ReFeP [Pnma] was studied in DFT-r2SCAN, where its shear modulus equals 176 GPa and its Young's modulus equals 444 GPa.

Ca$_{3}$Ni$_{2}$GeSi$_{3}$O$_{15}$ [C2/c] was studied in DFT-r2SCAN, where its density equals 4.12 g/cm³, its energy above competing phases equals 65 meV/atom and its cohesive energy equals 5.61 eV/atom.